Relaxed structures from a DFT study of interstitial O near the interface of Al2O3 on Ga-terminated GaAs(001)

They can include metastable forms and reference structures, such as a clean host or a free molecule. Learned potentials proposed many of the starting structures, and made any amorphous part.

A periodic cell (Al56As48Ga56H2O96, charge +1, net moment 1 μB), relaxed in r2SCAN:
258
Lattice="11.3358 0 0 0 11.3358 0 -0.0466 0.1965 31.2178" pbc="T T T"
Ga 8.64 8.718 0.139
Ga 8.095 2.761 0.238
Ga 5.874 5.658 0.163
Ga 2.546 8.813 0.22
O 2.477 4.207 0.31
Ga 0.086 11.239 0.266
Ga 5.344 0.342 0.504
As 3.623 5.501 1.016
Ga 3.052 2.599 1.176
As 9.762 4.297 1.366
As 1.075 7.301 1.526
As 7.065 7.3 1.509
As 4.061 10.021 1.717
As 9.815 10.117 1.716
As 1.239 1.327 1.906
As 6.947 1.454 1.869
O 4.25 3.563 2.129
Ga 8.405 5.732 2.923
Ga 11.147 2.987 3.012
Ga 5.572 8.607 3.03
Ga 2.499 5.996 3.117
Ga 11.11 8.613 3.107
Ga 8.399 0.069 3.206
Ga 5.517 2.85 3.263
Ga 2.71 11.311 3.306
As 1.288 4.338 4.448
As 6.953 4.404 4.445
As 9.795 1.57 4.518
As 9.761 7.105 4.472
As 4.119 7.23 4.475
As 6.964 9.959 4.541
As 1.235 9.92 4.598
As 4.125 1.428 4.66
Ga 11.203 0.108 5.945
Ga 8.345 2.963 5.914
Ga 11.212 5.739 5.917
Ga 5.527 5.774 5.899
Ga 8.376 8.524 5.942
Ga 2.696 2.923 5.957
Ga 2.715 8.572 5.994
Ga 5.574 11.368 6.023
As 4.138 4.35 7.331
As 9.786 4.335 7.338
As 9.798 9.988 7.326
As 1.282 1.502 7.37
As 6.986 1.516 7.357
As 1.293 7.141 7.361
As 6.938 7.149 7.362
As 4.129 9.978 7.405
Ga 2.716 0.082 8.802
Ga 8.411 0.08 8.758
Ga 5.55 2.926 8.773
Ga 11.186 2.913 8.776
Ga 8.376 5.737 8.779
Ga 2.734 5.753 8.775
Ga 5.551 8.57 8.813
Ga 11.227 8.596 8.778
As 1.306 4.326 10.141
As 4.153 1.496 10.186
As 9.807 1.472 10.207
As 6.972 4.322 10.213
As 4.128 7.171 10.219
As 9.794 7.174 10.171
As 1.314 9.993 10.227
As 6.999 10.01 10.166
Ga 11.255 5.764 11.549
Ga 5.6 0.077 11.596
Ga 2.704 2.913 11.566
Ga 8.366 2.859 11.633
Ga 5.571 5.777 11.626
Ga 8.396 8.6 11.609
Ga 11.247 0.09 11.656
Ga 2.735 8.584 11.688
As 9.862 4.307 12.92
As 1.345 1.528 13.047
As 4.11 4.334 12.95
As 6.954 7.245 13.043
As 4.225 10.025 13.042
As 9.842 9.966 13.047
As 6.96 1.448 13.099
As 1.292 7.118 13.051
Ga 8.462 5.757 14.244
Ga 2.858 0.159 14.433
Ga 5.46 2.94 14.4
Ga 11.249 2.979 14.439
Ga 2.748 5.694 14.448
Ga 11.282 8.588 14.502
Ga 8.408 11.307 14.497
Ga 5.523 8.603 14.602
As 6.97 4.432 15.572
As 9.854 1.48 15.797
As 9.822 7.033 15.82
As 1.565 9.963 15.777
As 3.986 7.175 15.9
As 4.104 1.635 15.987
As 1.339 4.304 15.954
As 7.071 9.944 16.087
Ga 8.212 2.891 16.883
Ga 0.215 0.192 16.976
Ga 5.614 5.81 17.049
Ga 5.808 0.395 17.219
Ga 0.161 5.977 17.321
Ga 8.211 8.013 17.346
Ga 2.378 2.718 17.601
Ga 2.653 8.57 17.683
O 6.986 1.779 17.886
O 6.67 7.146 17.948
O 0.905 7.678 17.899
H 5.033 4.746 18.054
O 1.286 1.238 18.189
O 8.72 3.683 18.448
O 11.169 10.411 18.432
O 4.325 8.391 18.649
O 4.795 11.224 18.693
Al 11.113 8.705 18.811
O 11.269 5.084 18.926
O 9.438 8.007 18.86
O 2.836 3.879 18.996
O 2.323 9.98 19.219
Al 7.564 2.428 19.496
Al 5.84 7.62 19.54
Al 1.128 11.295 19.557
Al 10.047 3.871 19.672
Al 4.023 9.75 19.786
Al 5.236 0.783 20.105
O 6.411 3.777 20.077
Al 4.407 4.041 20.072
Al 1.406 4.751 20.117
O 4.948 6.065 20.226
O 6.948 0.748 20.316
O 9.151 2.311 20.318
O 1.905 6.603 20.273
O 0.359 3.168 20.352
O 7.37 6.912 20.395
O 6.097 9.304 20.444
Al 8.911 7.683 20.585
O -0.006 8.595 20.59
O 4.38 2.227 20.692
Al 7.264 5.2 20.789
O 10.926 11.283 20.778
O 9.078 4.917 20.856
O 1.884 0.888 21.009
Al 3.489 6.699 21.031
O 8.763 9.359 21.131
O 3.844 8.452 21.171
Al 7.364 10.5 21.199
O 4.31 11.011 21.19
O 3.105 4.653 21.264
Al 9.774 1.135 21.358
Al 0.604 7.076 21.408
Al 10.43 9.807 21.6
Al 0.933 2.219 21.674
O 0.351 5.291 21.662
Al 3.42 1.179 21.823
O 9.92 7.127 22.061
O 8.607 0.241 22.227
Al 5.05 9.284 22.236
Al 10.032 5.257 22.394
O 6.795 5.203 22.51
O 10.811 1.84 22.634
O 2.192 2.749 22.833
O 6.509 10.332 22.846
O 3.576 6.549 22.91
Al 3.001 4.487 23.023
O 1.082 7.686 23.02
O 6.073 7.877 23.019
O 6.715 2.098 23.241
O 9.068 3.851 23.307
Al 5.43 6.189 23.296
O 10.787 9.701 23.336
O 4.017 0.851 23.466
Al 7.277 3.782 23.466
O 4.657 4.364 23.597
O 3.766 9.409 23.615
Al 7.701 0.352 23.753
Al 10.677 7.611 23.829
Al 2.686 7.922 23.781
Al 9.893 2.465 24.012
O 10.683 5.814 24.042
Al 7.183 8.873 24.058
O 1.534 0.706 24.326
Al 5.376 1.623 24.26
Al 0.412 10.686 24.477
Al 3.118 10.895 24.473
Al 1.586 2.577 24.636
O 2.068 4.447 24.576
O 8.286 10.199 24.577
O 8.828 7.814 24.669
O 8.802 1.405 24.844
O 11.205 3.082 24.988
O 1.789 9.694 25.015
O 6.859 4.181 25.12
O 5.366 6.273 25.056
O 6.462 0.513 25.213
Al 5.05 4.449 25.367
Al 10.947 4.806 25.421
O 4.722 2.647 25.514
O 2.37 7.186 25.468
Al 9.515 9.38 25.507
O 11.051 8.147 25.59
O 6.166 8.967 25.602
O 10.646 10.775 25.84
Al 2.313 5.471 26.02
O 4.026 11.397 25.959
Al 1.371 8.463 26.223
Al 5.928 7.343 26.301
Al 7.838 1.182 26.417
O 2.089 2.336 26.426
O 9.463 5.123 26.356
Al 5.696 10.527 26.357
Al 9.06 7.076 26.507
Al 3.761 1.737 26.616
Al 7.663 4.574 26.639
O 3.83 4.872 26.64
O 0.705 5.224 26.783
O 7.414 6.494 26.778
O 8.019 2.814 27.046
O 8.921 8.874 27.102
O 4.662 7.256 27.529
O 6.713 0.185 27.615
Al 10.592 11.109 27.561
O 2.132 9.024 27.741
O 9.122 0.698 27.818
Al 0.944 2.317 27.829
O 6.154 4.513 27.779
O 4.889 9.833 27.846
O 0.757 0.573 28.047
O 10.761 3.172 28.048
O 10.049 6.897 28.027
O 4.399 1.697 28.243
Al 10.516 5.156 28.157
Al 4.651 5.567 28.197
Al 3.791 8.539 28.374
Al 9.084 2.67 28.455
O 11.05 9.709 28.509
Al 4.902 11.318 28.749
Al 9.702 8.548 28.755
O 8.773 4.511 28.852
Al 1.477 10.354 28.901
O 3.221 5.397 29.135
O 1.921 2.852 29.242
Al 7.08 4.898 29.246
Al 7.741 11.465 29.206
O 3.085 11.277 29.287
Al 3.207 1.691 29.572
O 5.929 6.202 29.581
O 0.259 5.308 29.704
O 8.464 9.852 29.695
Al 1.906 4.602 29.811
O 8.293 1.861 29.877
O 3.488 8.452 30.053
O 6.064 11.405 30.082
H 10.747 0.96 30.357
O 9.761 7.726 30.464
O 1.19 10.177 30.686
O 6.837 4.248 30.877
O 4.021 1.877 31.101
Ga 10.818 6.299 31.167

A periodic cell (Al56As48Ga56H2O96, charge +2), relaxed in r2SCAN:
258
Lattice="11.3358 0 0 0 11.3358 0 -0.0466 0.1965 31.2178" pbc="T T T"
Ga 7.99 2.556 0.138
Ga 8.664 8.714 0.147
Ga 2.582 8.86 0.224
O 1.719 4.105 0.27
Ga 5.802 5.511 0.319
Ga 0.11 11.285 0.29
Ga 5.226 0.44 0.476
O 9.681 3.109 0.495
Ga 2.858 2.914 0.975
As 10.114 4.474 1.525
As 1.305 7.204 1.491
As 7.063 7.285 1.483
As 4.086 10.06 1.729
As 9.894 10.079 1.729
As 1.329 1.353 1.917
As 6.891 1.444 1.897
As 4.367 4.456 1.945
Ga 8.439 5.77 2.925
Ga 2.728 5.878 3.035
Ga 5.628 8.633 3.004
Ga 11.306 8.568 3.044
Ga 0.014 3.007 3.12
Ga 8.463 0.08 3.17
Ga 2.78 0.039 3.299
Ga 5.676 2.987 3.331
As 9.867 7.141 4.441
As 9.861 1.593 4.505
As 1.424 4.402 4.533
As 4.191 7.253 4.469
As 7.029 9.987 4.527
As 4.208 1.521 4.628
As 7.135 4.44 4.564
As 1.331 9.943 4.59
Ga 11.265 0.123 5.916
Ga 5.607 5.824 5.903
Ga 11.288 5.785 5.925
Ga 8.465 8.56 5.911
Ga 5.646 0.091 5.983
Ga 2.789 2.963 5.996
Ga 8.486 2.977 5.977
Ga 2.8 8.597 5.981
As 9.873 10.012 7.321
As 1.357 1.511 7.36
As 7.065 1.537 7.362
As 4.237 4.386 7.351
As 9.903 4.366 7.378
As 1.375 7.179 7.367
As 7.035 7.185 7.355
As 4.213 10.019 7.381
Ga 2.783 0.1 8.794
Ga 8.478 0.099 8.76
Ga 11.283 2.925 8.793
Ga 5.632 2.954 8.783
Ga 2.805 5.78 8.781
Ga 8.448 5.763 8.786
Ga 5.63 8.61 8.797
Ga 11.297 8.624 8.777
As 1.391 4.34 10.147
As 4.224 1.515 10.174
As 9.879 1.489 10.205
As 7.05 4.341 10.218
As 4.204 7.204 10.204
As 9.866 7.197 10.167
As 1.383 10.014 10.226
As 7.072 10.029 10.166
Ga 11.314 5.775 11.547
Ga 5.658 0.101 11.596
Ga 2.771 2.921 11.578
Ga 8.432 2.871 11.648
Ga 5.628 5.799 11.628
Ga 8.459 8.614 11.613
Ga 11.305 0.102 11.665
Ga 2.796 8.602 11.691
As 4.172 4.347 12.942
As 9.928 4.318 12.916
As 1.4 1.536 13.046
As 1.348 7.128 13.035
As 7.014 7.257 13.03
As 4.285 10.042 13.03
As 9.896 9.98 13.048
As 7.019 1.46 13.097
Ga 8.514 5.763 14.251
Ga 5.5 2.946 14.415
Ga 2.909 0.162 14.451
Ga 11.306 2.993 14.454
Ga 2.794 5.707 14.456
Ga -0.016 8.581 14.508
Ga 8.45 11.311 14.516
Ga 5.577 8.621 14.598
As 7.007 4.447 15.555
As 9.898 1.493 15.786
As 9.85 7.046 15.82
As 1.604 9.95 15.765
As 4.034 7.205 15.86
As 4.133 1.649 15.985
As 1.382 4.318 15.957
As 7.102 9.952 16.09
Ga 8.241 2.902 16.89
Ga 0.24 0.185 16.983
Ga 5.628 5.817 17.045
Ga 5.832 0.403 17.238
Ga 0.175 5.98 17.335
Ga 8.21 8.004 17.361
Ga 2.386 2.715 17.629
Ga 2.62 8.618 17.763
O 7.017 1.783 17.86
O 6.661 7.149 17.942
O 0.899 7.691 17.898
H 5.013 4.739 17.989
O 1.304 1.224 18.183
O 8.715 3.717 18.437
O 11.18 10.395 18.414
O 4.308 8.395 18.614
O 4.784 11.256 18.682
Al 11.087 8.694 18.823
O 11.26 5.087 18.919
O 9.421 7.984 18.859
O 2.841 3.887 18.992
O 2.336 9.98 19.22
Al 7.539 2.424 19.497
Al 5.808 7.606 19.545
Al 1.116 11.281 19.576
Al 10.033 3.872 19.673
Al 4.067 9.753 19.79
Al 5.197 0.805 20.119
O 6.384 3.774 20.058
Al 4.381 4.05 20.1
Al 1.383 4.756 20.139
O 4.894 6.04 20.194
O 6.913 0.765 20.294
O 9.139 2.298 20.278
O 0.348 3.165 20.329
O 1.872 6.61 20.278
O 7.326 6.895 20.394
O 6.072 9.316 20.369
Al 8.867 7.667 20.591
O -0.025 8.598 20.589
O 4.341 2.242 20.707
Al 7.236 5.181 20.806
O 10.891 11.27 20.757
O 9.047 4.905 20.852
O 1.852 0.879 20.998
Al 3.456 6.692 21.042
O 3.868 8.435 21.141
O 8.725 9.352 21.096
Al 7.322 10.493 21.178
O 4.278 11.019 21.177
Al 9.735 1.122 21.339
O 3.057 4.654 21.27
Al 0.563 7.07 21.416
O 0.306 5.283 21.648
Al 10.384 9.799 21.593
Al 0.894 2.209 21.663
Al 3.375 1.189 21.838
O 9.884 7.121 22.045
O 8.562 0.228 22.199
Al 5.009 9.266 22.274
Al 9.989 5.245 22.397
O 6.748 5.193 22.515
O 10.761 1.844 22.603
O 2.166 2.726 22.812
O 6.46 10.319 22.811
O 3.534 6.553 22.907
Al 2.963 4.476 23.032
O 1.043 7.671 23.023
O 6.034 7.859 23.021
O 6.664 2.101 23.244
O 9.013 3.842 23.303
Al 5.379 6.174 23.322
O 10.742 9.676 23.319
O 3.98 0.832 23.463
Al 7.223 3.783 23.505
O 4.615 4.366 23.604
O 3.712 9.392 23.603
Al 7.65 0.325 23.733
Al 10.642 7.6 23.833
Al 2.633 7.907 23.812
Al 9.835 2.444 23.995
O 10.634 5.805 24.025
Al 7.142 8.825 24.087
O 1.483 0.674 24.275
Al 5.333 1.606 24.267
O 8.239 10.167 24.544
Al 0.373 10.652 24.465
Al 3.067 10.882 24.463
Al 1.531 2.557 24.616
O 2.018 4.427 24.559
O 8.76 7.786 24.674
O 8.753 1.37 24.812
O 11.149 3.068 24.957
O 1.752 9.666 25.016
O 6.798 4.207 25.149
O 5.275 6.275 25.074
O 6.412 0.474 25.19
Al 4.988 4.442 25.396
Al 10.861 4.788 25.405
O 4.672 2.635 25.508
O 2.313 7.165 25.481
Al 9.468 9.367 25.497
O 11.003 8.148 25.576
O 6.101 8.935 25.611
O 10.601 10.757 25.812
O 3.972 11.38 25.942
Al 2.235 5.442 26.022
Al 1.317 8.445 26.24
O 9.379 5.121 26.327
Al 5.835 7.318 26.342
Al 7.785 1.128 26.392
O 2.021 2.296 26.376
Al 5.628 10.502 26.357
Al 8.946 7.073 26.5
Al 3.697 1.721 26.599
Al 7.59 4.549 26.709
O 3.746 4.842 26.653
O 0.617 5.213 26.747
O 7.32 6.485 26.817
O 7.916 2.763 27.004
O 8.857 8.892 27.086
Al 10.535 11.081 27.534
O 4.597 7.206 27.59
O 6.657 11.462 27.588
O 9.065 0.66 27.757
Al 0.852 2.292 27.773
O 6.048 4.504 27.82
O 2.068 8.993 27.768
O 4.803 9.811 27.835
O 0.695 0.545 28.012
O 10.661 3.145 27.992
O 9.917 6.897 28.009
Al 10.384 5.152 28.108
O 4.335 1.659 28.219
Al 4.512 5.509 28.263
Al 8.995 2.619 28.401
Al 3.73 8.51 28.392
O 10.992 9.695 28.504
O 8.622 4.483 28.732
Al 9.64 8.542 28.744
Al 4.789 11.283 28.761
Al 1.402 10.345 28.912
O 1.84 2.826 29.134
O 3.064 5.339 29.162
Al 7.638 11.401 29.168
Al 6.97 4.87 29.293
O 3 11.278 29.303
Al 3.123 1.71 29.53
O 0.111 5.365 29.582
O 5.707 6.05 29.735
O 8.394 9.812 29.693
O 8.159 1.761 29.774
Al 1.709 4.561 29.801
O 3.52 8.475 30.08
O 5.963 11.396 30.082
H 10.762 0.963 30.361
O 9.813 7.762 30.472
O 1.156 10.149 30.71
O 6.955 4.262 30.953
O 3.924 1.967 31.06
Ga 10.946 6.363 31.098

A periodic cell (Al56As48Ga56H2O96, charge +1, net moment 1 μB), relaxed in r2SCAN:
258
Lattice="11.3358 0 0 0 11.3358 0 -0.0466 0.1965 31.2178" pbc="T T T"
Ga 7.993 2.554 0.144
Ga 8.664 8.708 0.153
Ga 2.585 8.859 0.231
O 1.74 4.11 0.257
Ga 5.801 5.507 0.327
Ga 0.11 11.283 0.295
Ga 5.229 0.44 0.483
O 9.685 3.119 0.469
Ga 2.862 2.915 0.978
As 10.106 4.473 1.528
As 1.31 7.205 1.493
As 7.06 7.281 1.484
As 4.088 10.061 1.73
As 9.893 10.077 1.731
As 1.328 1.355 1.913
As 6.895 1.443 1.901
As 4.368 4.453 1.953
Ga 8.436 5.757 2.925
Ga 2.729 5.876 3.045
Ga 5.626 8.63 3.007
Ga 11.305 8.563 3.049
Ga 0.009 3.005 3.119
Ga 8.462 0.074 3.178
Ga 2.776 0.039 3.298
Ga 5.677 2.984 3.341
As 9.864 7.135 4.441
As 9.86 1.591 4.509
As 1.42 4.398 4.535
As 4.189 7.253 4.477
As 7.026 9.982 4.532
As 4.205 1.518 4.631
As 7.131 4.438 4.574
As 1.327 9.945 4.591
Ga 11.264 0.12 5.919
Ga 5.606 5.819 5.908
Ga 11.285 5.78 5.926
Ga 8.464 8.552 5.911
Ga 5.643 0.087 5.986
Ga 2.788 2.96 5.997
Ga 8.486 2.971 5.981
Ga 2.795 8.598 5.982
As 9.866 10.011 7.324
As 1.351 1.513 7.364
As 7.058 1.537 7.367
As 4.229 4.387 7.357
As 9.897 4.367 7.383
As 1.367 7.181 7.369
As 7.029 7.186 7.362
As 4.206 10.02 7.386
Ga 2.778 0.099 8.793
Ga 8.473 0.096 8.758
Ga 11.278 2.925 8.794
Ga 5.626 2.952 8.784
Ga 2.799 5.781 8.779
Ga 8.444 5.761 8.786
Ga 5.625 8.608 8.797
Ga 11.291 8.623 8.777
As 4.212 1.517 10.18
As 9.87 1.491 10.207
As 1.381 4.346 10.152
As 7.04 4.345 10.222
As 4.194 7.206 10.208
As 9.857 7.2 10.173
As 1.374 10.017 10.228
As 7.062 10.033 10.171
Ga 11.307 5.778 11.546
Ga 5.649 0.1 11.594
Ga 2.764 2.925 11.574
Ga 8.423 2.873 11.641
Ga 5.62 5.8 11.625
Ga 8.449 8.616 11.612
Ga 11.298 0.105 11.661
Ga 2.788 8.603 11.687
As 9.915 4.323 12.917
As 4.16 4.353 12.946
As 1.39 1.543 13.047
As 1.338 7.134 13.041
As 7 7.263 13.037
As 4.272 10.046 13.036
As 9.886 9.985 13.049
As 7.006 1.464 13.098
Ga 8.502 5.767 14.243
Ga 2.897 0.168 14.441
Ga 5.495 2.951 14.406
Ga 11.292 2.994 14.446
Ga 2.785 5.709 14.45
Ga 11.313 8.59 14.501
Ga 8.441 11.317 14.507
Ga 5.561 8.619 14.598
As 7 4.45 15.559
As 9.884 1.498 15.79
As 9.843 7.048 15.817
As 1.592 9.965 15.766
As 4.015 7.204 15.876
As 4.126 1.651 15.984
As 1.372 4.32 15.954
As 7.094 9.956 16.087
Ga 8.23 2.903 16.884
Ga 0.23 0.191 16.973
Ga 5.623 5.819 17.037
Ga 5.822 0.403 17.226
Ga 0.169 5.981 17.325
Ga 8.21 8.011 17.35
Ga 2.383 2.719 17.613
Ga 2.634 8.601 17.719
O 7.003 1.785 17.865
O 6.664 7.153 17.941
O 0.901 7.687 17.895
H 5.021 4.747 18.005
O 1.296 1.231 18.181
O 8.707 3.711 18.44
O 11.172 10.401 18.414
O 4.312 8.394 18.624
O 4.783 11.245 18.68
Al 11.096 8.697 18.813
O 11.255 5.088 18.917
O 9.425 7.991 18.855
O 2.833 3.887 18.991
O 2.327 9.979 19.21
Al 7.539 2.429 19.492
Al 5.812 7.611 19.537
Al 1.117 11.285 19.56
Al 10.03 3.874 19.669
Al 4.044 9.751 19.784
Al 5.201 0.797 20.109
O 6.384 3.775 20.064
Al 4.382 4.049 20.088
Al 1.383 4.754 20.127
O 4.904 6.048 20.201
O 6.915 0.759 20.297
O 9.136 2.3 20.284
O 0.344 3.166 20.33
O 1.875 6.605 20.274
O 7.332 6.899 20.392
O 6.071 9.31 20.395
Al 8.874 7.673 20.582
O -0.022 8.597 20.584
O 4.345 2.237 20.695
Al 7.235 5.187 20.803
O 10.894 11.274 20.758
O 9.047 4.906 20.852
O 1.853 0.88 20.993
Al 3.458 6.694 21.036
O 3.848 8.441 21.146
O 8.729 9.355 21.098
Al 7.326 10.494 21.181
O 4.278 11.017 21.175
Al 9.736 1.123 21.339
O 3.065 4.653 21.267
Al 0.568 7.07 21.409
O 0.31 5.284 21.647
Al 10.392 9.799 21.586
Al 0.895 2.209 21.659
Al 3.38 1.186 21.826
O 9.887 7.124 22.043
O 8.563 0.232 22.203
Al 5.013 9.27 22.255
Al 9.991 5.248 22.392
O 6.753 5.199 22.516
O 10.764 1.845 22.604
O 2.164 2.731 22.81
O 6.464 10.322 22.818
O 3.537 6.552 22.904
Al 2.966 4.478 23.027
O 1.046 7.673 23.018
O 6.034 7.863 23.019
O 6.667 2.105 23.245
O 9.016 3.845 23.304
Al 5.382 6.178 23.317
O 10.746 9.678 23.315
O 3.982 0.839 23.456
Al 7.226 3.788 23.504
O 4.619 4.366 23.603
O 3.718 9.396 23.599
Al 7.652 0.329 23.735
Al 10.644 7.603 23.827
Al 2.638 7.91 23.803
Al 9.837 2.447 23.993
O 10.635 5.808 24.023
Al 7.138 8.835 24.082
O 1.485 0.677 24.272
Al 5.334 1.611 24.265
O 8.24 10.172 24.549
Al 0.376 10.654 24.461
Al 3.071 10.885 24.456
Al 1.533 2.562 24.611
O 2.021 4.431 24.556
O 8.762 7.79 24.672
O 8.757 1.373 24.812
O 11.151 3.072 24.956
O 1.755 9.67 25.011
O 6.803 4.21 25.149
O 5.279 6.278 25.07
O 6.412 0.48 25.189
Al 4.993 4.444 25.393
Al 10.863 4.792 25.403
O 4.674 2.637 25.508
O 2.318 7.169 25.475
Al 9.471 9.368 25.496
O 11.007 8.151 25.571
O 6.102 8.94 25.61
O 10.605 10.757 25.81
O 3.973 11.384 25.936
Al 2.237 5.446 26.021
Al 1.32 8.448 26.234
O 9.38 5.123 26.325
Al 5.839 7.321 26.337
Al 7.789 1.127 26.392
O 2.022 2.298 26.372
Al 5.629 10.507 26.358
Al 8.947 7.076 26.499
Al 3.697 1.722 26.598
O 3.75 4.846 26.646
Al 7.593 4.55 26.713
O 0.619 5.216 26.744
O 7.321 6.488 26.816
O 7.916 2.762 27.004
O 8.86 8.894 27.085
Al 10.539 11.082 27.532
O 4.602 7.212 27.586
O 6.667 11.459 27.584
O 9.072 0.665 27.753
Al 0.852 2.294 27.77
O 6.045 4.506 27.815
O 2.068 8.995 27.763
O 4.8 9.816 27.833
O 0.698 0.546 28.009
O 10.66 3.148 27.991
O 9.917 6.899 28.007
Al 10.38 5.154 28.111
O 4.335 1.656 28.217
Al 4.508 5.515 28.259
Al 8.994 2.616 28.402
Al 3.728 8.512 28.389
O 10.992 9.695 28.503
O 8.613 4.485 28.723
Al 9.641 8.543 28.748
Al 4.779 11.28 28.77
Al 1.401 10.343 28.916
O 1.845 2.834 29.124
O 3.039 5.367 29.127
Al 7.635 11.398 29.172
Al 6.96 4.863 29.295
O 2.995 11.283 29.303
Al 3.122 1.715 29.531
O 0.103 5.364 29.585
O 5.691 6.035 29.737
O 8.394 9.81 29.692
O 8.156 1.759 29.772
Al 1.707 4.57 29.792
O 3.519 8.488 30.075
O 5.961 11.394 30.081
H 10.764 0.95 30.355
O 9.813 7.759 30.471
O 1.156 10.145 30.711
O 6.952 4.255 30.951
O 3.93 1.969 31.055
Ga 10.947 6.36 31.113
